CsLi4Cl5 (P-4m2) | r²SCAN+rVV10 | magnetic moment 0.00 μB/atom